Simulation summary

[HISS] interstitial Si near the interface of Si4O5N2 on Si(001), 4.4 Å into the amorphous Si4O5N2 from interface 1, bonded to 1 N + 1 O at charge +2, bonded to 1 H + 1 N + 1 O + 1 Si at charge 0 (remark: one site in one model; one charge is only metastable; the same calculation in HSE06 missed its lab check): Et − Ev (+2/+1), Si = -0.58 eV
[r2SCAN-D4//ωB97X-D3(BJ)] gas-phase dissociative ionization e⁻ + TeH(NEt2) → Te(NEt2)⁺ + H + 2 e⁻ (remark: not checked against measurements; a ground state's spin is unsure): thermochemical threshold at 0 K = 9.60 eV
[transition-state theory on r2SCAN+rVV10 with RPBE's prefactor] a single Pt adatom on Co(0001) under 3% of biaxial tension (remark: not checked against measurements; only a scale, as the barrier is under 3 kT): adatom hop rate per path along the easy diffusion direction at 100 °C = 8.9e+10 s⁻¹, adatom hop rate per path along the easy diffusion direction at 250 °C = 2.1e+11 s⁻¹, adatom hop rate per path along the easy diffusion direction at 400 °C = 3.3e+11 s⁻¹
[harmonic transition-state theory on RPBE//rev-vdW-DF2] the reaction Ir(EtCp)(cod)* → Ir(cyclo[CCH2CH2CHCHCH2CH2CH])(EtCp)* + H* on Ir(111), cod: 1,5-cyclooctadiene (remark: an adsorbate's ring lies on the surface, and has nearly left its metal): log10 kb (s⁻¹ per site, unit coverages) at 300 °C = -2.5